Computed values

monoclinic Hf0.5Zr0.5O2, space group P21/c, doped with europium (18.8% of cation sites) and containing 4.69% compensating oxygen vacancies, no applied stress, one SQS realization with cell contents Hf13Zr13Eu6O61 by DFT (LDA) (remark: not checked against measurements) → shortest lattice parameter of the pseudocubic cell 5.158 angstrom, intermediate pseudocubic lattice parameter 5.185 angstrom, longest pseudocubic lattice parameter 5.286 angstrom
methylated a-SiO2 (SiOCH model) with 2.8 Si-CH3 and 1.4 OH per nm², reaction O-H* + Hf(NMe2)4 → O-Hf(NMe2)3* + HNMe2 (Hf(NMe2)4 = tetrakis(dimethylamido)hafnium) at a full inhibitor layer of acetic acid (bound by AcOH + OH* → C2H3O2* + H2O; 0.7 per nm²), A = 1.45 nm², P = 10 Pa by transition-state theory on ωB97M-V//r²SCAN+rVV10 (remark: not checked against measurements; from a constrained structure, not a true saddle; one patch of a glass that a learned potential made; the slab may have a lower form; the top may be a constrained point on the way into the layer; with estimated vibrations) → log10(net TOF / s⁻¹) at 150 °C, without competing reactions -3.1, log10(net TOF / s⁻¹) at 250 °C, without competing reactions -3.6, log10(net TOF / s⁻¹) at 350 °C, without competing reactions -3.8